Calculated properties

DFT-r2SCAN gives Li3In(BO3)2 (P21/c) a ∂Eg/∂p of 54.0 meV/GPa, a computed V(dE_g/dV) of -4.53 eV, a computed volume deformation potential of the minimum direct band gap of -4.53 eV and a bulk modulus B of 84.0 GPa.
r²SCAN+rVV10 gives Ge3AsP2 (C2/m) a V/N of 22 Å^3/atom.
DFT-r2SCAN predicts that La2Cd2SbPO2 (P4mm) has a number of electrons in occupied 5s states per Sb atom of 1.7, an occupied Sb 5s band center relative to the valence band maximum of -9.17 eV, a number of electrons in occupied 5p states per Sb atom of 4.3, an occupied Sb 5p band center relative to the valence band maximum of -2.24 eV, a number of electrons in occupied 3p states per P atom of 4.4 and an occupied P 3p band center relative to the valence band maximum of -2.66 eV.
r²SCAN+rVV10 predicts that Ba6AgP2 (P-31m) has a Ba 5d contribution to N(EF) in states per eV per Ba atom of 0.51, an Ag 4d contribution to N(EF) in states per eV per Ag atom of 0.005 and a P 3p contribution to N(EF) in states per eV per P atom of 0.19.